First-principles data

MgCrF6 (R-3, no. 148) was studied in HSE06 hybrid DFT, where its calculated gap between filled and empty levels equals 3.096 eV and its largest spin moment on one atom equals 1.730 μB.

Ge substituting for As (next to 4 In) in In3Ga2As2Sb3 (C2) (1 in 6) was studied in HSE06 hybrid DFT, where its calculated gap between filled and empty levels equals 0.000 eV.

Within HSE06 hybrid DFT, an arsenic dopant on a selenium site (AsSe) (3-fold site) in BaSiSe3 (C2/m, no. 12) (x_As = 4.17%) is found to have a calculated gap between filled and empty levels of 1.487 eV, a net spin moment of the cell of 1 μB and a largest spin moment on one atom of 0.373 μB.

Within rVV10, a nickel dopant on a germanium site (NiGe) in orthorhombic copper germanate (1 out of 6) (remark: not the ground state) is found to have a calculated gap between filled and empty levels of 0.147 eV.

LiLa2MoO6 (P21/c) was studied in r2SCAN50, where its calculated gap between filled and empty levels equals 5.208 eV and its largest spin moment on one atom equals 0.608 μB.

Within SOGGA, a gallium dopant on an indium site (GaIn) (site 5 of 6) in In6PAs2Sb3 (P1, no. 1) (1 out of 12) is found to have a calculated gap between filled and empty levels of 0.000 eV.

A selenium dopant on an arsenic site (SeAs) (site 4 of 4) in In7GaAs4Sb4 (Pm, no. 6) (1 out of 8) was studied in r2SCAN meta-GGA, where its calculated gap between filled and empty levels equals 0.000 eV.

Within DFT (PBEsol), ordered In0.875Ga0.125Sb (P-4m2, no. 115) is found to have a calculated gap between filled and empty levels of 0.000 eV.

Within TM, Hg6SSe2Te3 (P1, no. 1) is found to have a calculated gap between filled and empty levels of 0.000 eV.

Within HSE06 hybrid DFT, Sn substituting for Cr in C40 CrSi2 (P6222) (1 in 9) is found to have a calculated gap between filled and empty levels of 0.000 eV.

A chlorine dopant on an oxygen site (ClO) (site 3 of 3) in BaI2O6 (C2/c, no. 15) (1 out of 24) was studied in RS-DDH, where its calculated gap between filled and empty levels equals 2.759 eV, its net spin moment of the cell equals 1 μB and its largest spin moment on one atom equals 0.153 μB.

Within BLYP, a neutral O vacancy in BaIrPtO6 (P312) (27-atom cell) (remark: doubtful: the moment doesn't fit the electron count, so bands are partly filled on this k-mesh) is found to have a calculated gap between filled and empty levels of 0.000 eV.

Within HSE06 hybrid DFT, a neutral aluminum-on-antimony antisite defect (AlSb) (next to 4 Al) in GaAl7As4Sb4 (R3, no. 146) (supercell size: 32 atoms) is found to have a calculated gap between filled and empty levels of 0.000 eV.

A sulfur dopant on an arsenic site (SAs) (next to 3 Al and 1 In) in In2Al4As3Sb3 (P1, no. 1) (1 out of 6) was studied in DFT-LDA, where its calculated gap between filled and empty levels equals 0.000 eV.

Within DFT-LDA, In2GaAlSb4 (Amm2, no. 38) is found to have a calculated gap between filled and empty levels of 0.000 eV.

A neutral Ga vacancy (site 3 of 3) in InGa5As6 (P-4m2) (24-atom cell) was studied in DFT (PBEsol), where its calculated gap between filled and empty levels equals 0.000 eV.

Within PBE0-1/3, an arsenic dopant on a selenium site (AsSe) (site 3 of 3) in Mg2CdSe3 (Cc, no. 9) (x_As = 5.56%) is found to have a calculated gap between filled and empty levels of 2.247 eV, a net spin moment of the cell of 1 μB and a largest spin moment on one atom of 0.447 μB.

Within TASK, an arsenic dopant on a selenium site (AsSe) (site 3 of 5) in Cd6Se5Te (Pm, no. 6) (1 out of 10) is found to have a calculated gap between filled and empty levels of 0.000 eV.

Within HSEsol, a tellurium dopant on a gallium site (TeGa) in 2H-gallium arsenide (1 out of 18) is found to have a calculated gap between filled and empty levels of 0.385 eV, a net spin moment of the cell of 1 μB and a largest spin moment on one atom of 0.217 μB.

Within r2SCAN meta-GGA, a neutral V vacancy in SrV2O5 (P21/m) (32-atom cell) (remark: doubtful: the run may have ended in a false, metastable or unconverged electronic or spin state) is found to have a calculated gap between filled and empty levels of 0.444 eV.

A titanium dopant on a scandium site (TiSc) in CsScS2 (R-3m, no. 166) (1 out of 7) was studied in HSE06 hybrid DFT, where its calculated gap between filled and empty levels equals 2.019 eV, its net spin moment of the cell equals 1 μB and its largest spin moment on one atom equals 0.889 μB.

Within HSE06 hybrid DFT, stannite-type Cu2CdSnTe4 is found to have a calculated gap between filled and empty levels of 0.670 eV.

Within HSE06 hybrid DFT, a neutral tellurium interstitial (Te_i) in ordered Hg0.875Zn0.125Te (Amm2, no. 38) (supercell size: 32 atoms) (remark: doubtful: the cell, or its vacuum, may be too small for this result) is found to have a calculated gap between filled and empty levels of 0.000 eV.

A phosphorus dopant on a selenium site (PSe) (site 3 of 8) in ordered Hg0.125Zn0.875Se (Pm, no. 6) (1 out of 16) was studied in HSE06 hybrid DFT, where its calculated gap between filled and empty levels equals 0.000 eV.

Br substituting for Se (next to 2 Cu and 3 Sc) in ScCuSe2 (P2/m) (25% Br) was studied in DFT-LDA, where its calculated gap between filled and empty levels equals 0.000 eV.

Within MS-B86bl, a tungsten dopant on an antimony site (WSb) (site 2 of 2) in hexagonal GST-147 (1 out of 16) is found to have a calculated gap between filled and empty levels of 0.166 eV.

A sulfur dopant on a selenium site (SSe) (site 4 of 4) in Cd3Zn5Se4Te4 (R3m, no. 160) (1 out of 12) was studied in BEEF-vdW, where its calculated gap between filled and empty levels equals 0.073 eV.

Within DD-RSH-CAM, a germanium dopant on an indium site (GeIn) (site 4 of 8) in In4TeSe2S (Pm, no. 6) (1 out of 16) is found to have a calculated gap between filled and empty levels of 0.000 eV.

ordered In0.6Ga0.4Sb (Cm, no. 8) was studied in OFR2, where its calculated gap between filled and empty levels equals 0.040 eV.

A neutral vacant boron site (VB) (site 2 of 2) in huntite-type ErAl3B4O12 (supercell size: 40 atoms) was studied in TASK (remark: doubtful), where its calculated gap between filled and empty levels equals 0.295 eV.

A neutral arsenic-on-indium antisite defect (AsIn) (site 1 of 4) in In6NP4As (R3, no. 146) (supercell size: 24 atoms) was studied in DFT (PBEsol), where its calculated gap between filled and empty levels equals 0.000 eV.

Within DFT (PBEsol), a neutral vacant antimony site (VSb) (site 1 of 2) in ordered AlAs0.5Sb0.5 (P3m1, no. 156) (supercell size: 32 atoms) is found to have a calculated gap between filled and empty levels of 0.000 eV.